{"formula": "zinc-blende GaP", "sg": "F-43m", "case": "Cd on Ga's site next to Mg on Ga's site, charge -1, spin 1/2, about Cs symmetry, nucleus: P with 4 Ga at 2.36 to 2.37 Å, 7.72 Å from the atom with the most spin", "xc": "DD-PBE0 on HSE06 geometries", "remark": "the isotropic part lacks core polarization", "isotropic component of the phosphorus-31 hyperfine tensor [MHz]": 13.5, "³¹P anisotropic hyperfine coupling constant b (A∥ = a + 2b) [MHz]": 13.3}